Computed values

compound & symmetry & functional & result \\
\hline
V$_2$Ni$_8$As & #12 & r2SCAN meta-GGA & quadrupole coupling size (As) 32.4 MHz; highest NQR line (As) 16.2 MHz \\
MgPd$_4$P$_2$ & #65 & r2SCAN meta-GGA & calculated band gap 0.00 eV \\
FrLuSe2 & R-3m & r2SCAN meta-GGA & r2SCAN gap without the coupling 2.11 eV \\
PaFeAsN & P4/nmm & r2SCAN meta-GGA & wavelength (dip in reflectance) 450 nm; reflectance (dip in reflectance) 34 % \\
KH3As4O12 & P1 & r2SCAN shifted to the HSE06 gap & onset of direct absorption at 1 per μm 5.41 eV; calculated onset above band gap 0.24 eV; onset of direct absorption at 10 per μm 6.26 eV; direct absorption at 589 nm 0.00 per μm; efficiency of an ideal solar cell 0.5 μm thick by direct absorption 0.0 % \\
FeRh$_6$Ir & #225 & r2SCAN meta-GGA & sizes of spin moments (with spin-orbit coupling, Fe) 3.47 μB \\
TaCo$_2$B$_2$ & #139 & r2SCAN meta-GGA & plasma frequency 5.50 eV; rms Fermi velocity 4.75 ×10⁵ m/s; resistivity times mean free path 8.42 ×10⁻¹⁶ Ω m²; lowest plasma frequency 4.45 eV; highest plasma frequency 7.16 eV; resistivity times mean free path along best axis 5.54 ×10⁻¹⁶ Ω m² \\
ScHfPt4Ga2 & P-6m2 & r2SCAN meta-GGA & unscreened plasma energy of free electrons 4.66 eV; least unscreened plasma energy over polarisations 2.82 eV; lowest plasmon 14.03 eV; sunlight absorbed by an opaque piece 47 %; daylight through a 10 nm film 36 %; width of hyperbolic range 0.00 eV \\
ScSn$_2$ & #65 & r2SCAN meta-GGA & nearest neighbours (Sn–Sn) 2.95 Å; nearest neighbours (Sc–Sn) 3.07 Å \\
USbAs & #129 & r2SCAN meta-GGA & field gradient Vzz (Sb) -31.4 ×10²¹ V/m²; field gradient's asymmetry (Sb) 0.04; quadrupole coupling size (Sb) 413 MHz; highest NQR line (Sb) 124 MHz; field gradient Vzz (As) 3.67 ×10²¹ V/m²; field gradient's asymmetry (As) 0.99 \\
Sc3AuC & Imma & r2SCAN meta-GGA & mean Bader basin volume (Sc) 11.3 Å³; mean Bader basin volume (Au) 37.5 Å³; mean Bader basin volume (C) 17.9 Å³ \\
Tl$_3$YSe$_3$ & #11 & r2SCAN+rVV10 & field gradient Vzz (Y) 1.06 ×10²¹ V/m²; field gradient's asymmetry (Y) 0.26 \\
C$_7$H$_8$FNO$_2$S & #14 & r2SCAN+rVV10 & mean Bader basin volume (C) 10.5 Å³; mean Bader basin volume (H) 5.9 Å³; mean Bader basin volume (O) 18.8 Å³; mean Bader basin volume (N) 14.2 Å³; mean Bader basin volume (S) 5.7 Å³; mean Bader basin volume (F) 15.6 Å³ \\
CsZn2(BO3)F2 & R32, #155 & r2SCAN meta-GGA & electron mass (in the ab plane) 0.53 m_e; electron mass (along c) 0.57 m_e \\
Sn & I4/m & r2SCAN meta-GGA & interband ε2 (0.5 eV) 175; interband ε2 (0.75 eV) 104; interband ε2 (1 eV) 68; interband ε2 (1.25 eV) 62; interband ε2 (1.5 eV) 35; interband ε2 (2 eV) 18 \\
Sc5Ga3 & P63/mcm & r2SCAN meta-GGA & interband ε2 (0.5 eV) 63; interband ε2 (0.75 eV) 38; interband ε2 (1 eV) 28; interband ε2 (1.25 eV) 26; interband ε2 (1.5 eV) 24; interband ε2 (2 eV) 15 \\